DFT results

rev-vdW-DF2 run on the reaction N2O* → NO* + N* on Ru(0001) precovered with 1.3 dmpd per nm², 1.59 nm² cell, dmpd: 2,4-dimethylpentadienyl finished: length of the breaking N-N bond at the TS = 1.64 Å, magnitude of the imaginary vibrational wavenumber at the saddle point, slab kept rigid = 333 cm^-1, q_ads(TS), net Bader charge = -1.27 e, zero-point energy contribution to the forward activation barrier = -0.02 eV
rev-vdW-DF2 run on elementary step N₂* → 2N* on Rh(211) in the presence of 9.4 NH* per nm², in-plane cell area 1.07 nm² (remark: the barrier may be too high, as the path starts above the reactants' lowest state; the layer rearranges into a higher form than its reference, and a lower one may exist) finished: length of the breaking N-N bond at the TS = 1.96 Å, magnitude of the imaginary vibrational wavenumber at the saddle point, slab kept rigid = 258 cm^-1, q_ads(TS), net Bader charge = -1.10 e, zero-point energy contribution to the forward activation barrier = -0.04 eV